DFT results

Crystal & Symmetry & Case & Theory & Remark & γ$_{surf}$ [J m⁻²] \\
\hline
CsCaSbBr$_{6}$ & No. 149 & (11-20) surface plane, slab thickness = 3.7 Å & HISS & doubtful: it includes the strain energy of another functional's geometry & 0.2 \\
NiIn2 & Fddd & (010) surface, 9.4 Å film & DFT (PBEsol) & - & 0.9 \\
KMnF4 & P21/c & (010) surface, 3.8 Å film & MACE-MPA-0 (machine-learned potential) & - & 0.3 \\
BaO$_{4}$ & No. 15 & (100) surface plane, slab thickness = 4.9 Å & vdW-DF-cx & doubtful: it includes the strain energy of another functional's geometry & 0.5 \\
diuranium trinitride & No. 164 & (10-11) surface plane, slab thickness = 8.3 Å & DFT-LDA & doubtful: it includes the strain energy of another functional's geometry & 2.0 \\
WMoGe$_{4}$ & No. 65 & (010) surface plane, slab thickness = 12.3 Å & DFT-LDA & doubtful: it includes the strain energy of another functional's geometry & 1.9 \\
RaAg$_{2}$SnSe$_{4}$ & No. 23 & (010) surface plane, slab thickness = 11.3 Å & r2SCAN meta-GGA & - & 0.3 \\
InGa2P3 & C2 & (100) surface, 17.7 Å film & DFT (PBEsol) & - & 0.8 \\